Simulation summary

BBi₃O₉Te (P6₃, No. 173) / r²SCAN+rVV10 / binding energy per atom relative to free atoms: 4.62 eV/atom
Cd₂EuP₂ (P-3m1, No. 164) / r²SCAN+rVV10 / binding energy per atom relative to free atoms: 3.19 eV/atom
orthorhombic SeSn (Pnma, No. 62), geometry: r2SCAN-rVV10 / RPA / binding energy per atom relative to free atoms: 3.33 eV/atom [experiment: cohesive energy 619 kJ/mol (heats of formation)]
eta-AuSn₄ (Ccce, No. 68) / r²SCAN / binding energy per atom relative to free atoms: 3.23 eV/atom
δ-NV / r²SCAN+rVV10 / binding energy per atom relative to free atoms: 6.16 eV/atom [experiment: cohesive energy 6.24 eV per atom (NaCl type)]
dolomite C₂CaMgO₆ / r²SCAN / binding energy per atom relative to free atoms: 5.92 eV/atom
L12 AuCu₃ (Pm-3m, No. 221) / r²SCAN / binding energy per atom relative to free atoms: 3.82 eV/atom
FePS₃ (C2/m, No. 12) / r²SCAN+rVV10 / binding energy per atom relative to free atoms: 3.96 eV/atom
Cu₂O₅S₂Sc₂Sr₃ (I4/mmm, No. 139) / r²SCAN+rVV10 / binding energy per atom relative to free atoms: 5.77 eV/atom
W5Si3-type Cr₅Si₃, structure from r2SCAN relaxation / RPA / binding energy per atom relative to free atoms: 4.15 eV/atom
scheelite F₄LiLu / r²SCAN / binding energy per atom relative to free atoms: 5.55 eV/atom
karrooite (MgO₅Ti₂) / r²SCAN+rVV10 / binding energy per atom relative to free atoms: 6.55 eV/atom